DFT results

Q: What does r²SCAN give for Zr3PAs [Cmcm]?
A: The density of states N(E) averaged over approximately EF ± 0.4 eV is 0.557 states/eV per atom.